{"compound": "(010) ZrTi5N6 surface", "space_group": "C2/m, no. 12", "system": "13.7 Å thick film", "method": "MACE-MPA-0 (machine-learned potential)", "E_surf [J/m2]": 2.61}
{"compound": "(100) PtPdSi2 surface", "space_group": "Pmn2_1, no. 31", "system": "7.1 Å thick film", "method": "vdW-DF-cx", "remark": "doubtful: it includes the strain energy of another functional's geometry", "E_surf [J/m2]": 1.87}
{"compound": "(010) Zn4S2SeTe surface", "space_group": "Cm, no. 8", "system": "6.1 Å thick film", "method": "DFT-LDA", "remark": "doubtful: it includes the strain energy of another functional's geometry", "E_surf [J/m2]": 0.52}
{"compound": "(11-20) TiWN2 surface", "space_group": "P-6m2, no. 187", "system": "8.5 Å thick film", "method": "DFT (PBEsol)", "E_surf [J/m2]": 3.14}
{"compound": "beta-TaNO", "space_group": "P21/c", "system": "(001) surface, 5.1 Å film", "method": "DFT (PBEsol)", "E_surf [J/m2]": 1.72}
{"compound": "(010) In2GaAlP4 surface", "space_group": "Cm, no. 8", "system": "8.0 Å thick film", "method": "PET-MAD-S 1.6 (machine-learned potential)", "E_surf [J/m2]": 0.79}
{"compound": "(11-20) Ni2AsBi surface", "space_group": "P-6m2, no. 187", "system": "5.7 Å thick film", "method": "DFT (PBE)", "E_surf [J/m2]": 0.82}
{"compound": "(100) Mg6SiGe2 surface", "space_group": "Immm, no. 71", "system": "9.1 Å thick film", "method": "DFT (PBE)", "E_surf [J/m2]": 0.74}
{"compound": "(11-20) TiWC surface", "space_group": "P3m1, no. 156", "system": "6.0 Å thick film", "method": "DFT (PBE)", "E_surf [J/m2]": 3.31}
{"compound": "(0001) SrCd2As2 surface", "space_group": "P-3m1, no. 164", "system": "14.7 Å thick film", "method": "DFT (PBE)", "E_surf [J/m2]": 0.39}
{"compound": "(0001) C40 niobium disilicide surface", "space_group": "P6_422, no. 181", "system": "8.8 Å thick film", "method": "PET-OMAD-S (machine-learned potential)", "E_surf [J/m2]": 2.13}
{"compound": "(10-10) ZrTa2C3 surface", "space_group": "P-3m1, no. 164", "system": "8.4 Å thick film", "method": "PET-MAD-S 1.6 (machine-learned potential)", "E_surf [J/m2]": 3.90}